Task: estimate the DFT (PBEsol) result for a Na4TlI5(010) slab [Immm] (13.2 Å thick layer).
Answer: specific surface energy 0.09 J/m^2

Task: estimate the HSE12s result for a Co2Ag2Cu(001) slab [C2/m] (11.0 Å thick layer) (remark: doubtful: it includes the strain energy of another functional's geometry).
Answer: specific surface energy 0.99 J/m^2

Q: What does MACE-MPA-0+D3(BJ) (machine-learned potential) give for a calcium zirconium trioxide(11-20) slab [R3c] (8.4 Å thick layer)?
A: The specific surface energy is 1.44 J/m^2.

Q: What does r2SCAN meta-GGA give for a HgBi2(10-10) slab [P-3m1] (7.8 Å thick layer)?
A: The specific surface energy is 0.41 J/m^2.

Task: estimate the PET-OMat-S (machine-learned potential) result for an aluminium orthovanadate(110) slab [Cmcm] (13.6 Å thick layer).
Answer: specific surface energy 1.27 J/m^2

Task: estimate the optB88-vdW result for a TiIr2(010) slab [Cmmm] (17.7 Å thick layer) (remark: doubtful: it includes the strain energy of another functional's geometry).
Answer: specific surface energy 3.36 J/m^2

Q: What does DFT (PBEsol) give for an YRhGa(010) slab [Pnma] (6.4 Å thick layer)?
A: The specific surface energy is 1.51 J/m^2.

Q: What does r2SCAN meta-GGA give for a UCuAs2(100) slab [P4/nmm] (7.8 Å thick layer) (remark: doubtful: it includes the strain energy of another functional's geometry)?
A: The specific surface energy is 1.15 J/m^2.